DFT results

gaseous Ti(CH2tBu)Cl3, name: trichloro(neopentyl)titanium / ωB97M-V//ωB97X-D3(BJ) (remark: the ion is at best metastable) / change in the cation's energy on relaxing from the neutral's geometry -0.76 eV